Computed values

r²SCAN run on α-Ta2C in P-3m1, N substituting for C, 1 in 9 finished: unit-cell edge length a = 3.111 angstrom, c-axis length = 4.936 angstrom, mean dopant-site bond length (CN = 6) = 2.194 angstrom, lattice volume change on a per-atom basis = -0.359 %
GGA-PBEsol run on Ti₄ZrN₅ in I4/m, tetragonal finished: unit-cell edge length a = 6.772 angstrom, c-axis length = 4.297 angstrom
DFT-LDA run on Cu₄PtY in F4̄3m, cubic, Ni_Cu center, site fraction 1/16 finished: unit-cell edge length a = 6.878 angstrom, mean dopant-site bond length (CN = 6) = 2.424 angstrom, lattice volume change on a per-atom basis = -0.335 %
GGA-PBE run on MoSi₂ in Fmmm, orthorhombic, with +0.75% equibiaxial strain applied parallel to (110) finished: unit-cell edge length a = 4.539 angstrom, lattice parameter b = 4.582 angstrom, c-axis length = 7.928 angstrom
DFT-LDA run on TiO₂, thin (110)-oriented layer, ~13 Å thick finished: unit-cell edge length a = 2.921 angstrom, lattice parameter b = 6.439 angstrom, mean NN distance = 1.856 angstrom, vertical distance between the top and bottom atoms = 12.39 angstrom
r²SCAN run on BiSbS₃, two-dimensional crystal finished: unit-cell edge length a = 3.931 angstrom, lattice parameter b = 7.204 angstrom, vertical distance between the top and bottom atoms = 6.498 angstrom
GGA-PBEsol run on Si2CGe in P63mc finished: unit-cell edge length a = 3.436 angstrom, c-axis length = 11.86 angstrom
GGA-PBEsol run on NbC, thin (001)-oriented layer, ~9 Å thick finished: unit-cell edge length a = 3.145 angstrom, mean NN distance = 2.129 angstrom, vertical distance between the top and bottom atoms = 6.736 angstrom
GGA-PBE run on Al₂NP in P3m1, trigonal, Ga_Al center (3-fold site), site fraction 1/18 finished: unit-cell edge length a = 3.494 angstrom, c-axis length = 5.799 angstrom, mean dopant-site bond length (CN = 3) = 2.174 angstrom, lattice volume change on a per-atom basis = 0.525 %
r²SCAN run on Ga₃In₂PAs₄ in Cm, monoclinic finished: unit-cell edge length a = 7.107 angstrom, lattice parameter b = 4.105 angstrom, c-axis length = 16.94 angstrom
DFT-LDA run on KRbBrI in R3m, rhombohedral, Se_Br center, site fraction 1/7 finished: unit-cell edge length a = 4.790 angstrom, c-axis length = 23.23 angstrom, mean dopant-site bond length (CN = 6) = 3.330 angstrom, lattice volume change on a per-atom basis = 0.145 %
r²SCAN run on Mn3O4 in I41/amd, Zn substituting for Mn (site 1 of 2), 16.7% Zn (remark: not the ground state) finished: unit-cell edge length a = 5.761 angstrom, c-axis length = 9.349 angstrom, mean dopant-site bond length (CN = 4) = 1.988 angstrom, lattice volume change on a per-atom basis = -2.072 %
GGA-PBEsol run on Pb₂SSe in R3̄m, rhombohedral, Al_Pb center, site fraction 1/14 finished: unit-cell edge length a = 4.226 angstrom, c-axis length = 20.54 angstrom, mean dopant-site bond length (CN = 6) = 2.564 angstrom, lattice volume change on a per-atom basis = -2.720 %
r²SCAN run on Zr3Si3N8 in R3, Ge substituting for N (next to 3 Zr), 1 in 16 finished: unit-cell edge length a = 9.465 angstrom, c-axis length = 6.711 angstrom, mean dopant-site bond length (CN = 3) = 2.379 angstrom, lattice volume change on a per-atom basis = 4.772 %
DFT-LDA run on TiSi₂O₆ in C222, orthorhombic finished: unit-cell edge length a = 5.123 angstrom, lattice parameter b = 9.369 angstrom, c-axis length = 5.798 angstrom
GGA-PBEsol run on Ni₃PtCo₂Fe₆ in Amm2, orthorhombic, Ru_Fe center (site 2 of 3), dopant: Ru, 16.7% finished: unit-cell edge length a = 3.564 angstrom, lattice parameter b = 5.049 angstrom, c-axis length = 15.13 angstrom, mean dopant-site bond length (CN = 12) = 2.543 angstrom, lattice volume change on a per-atom basis = 1.067 %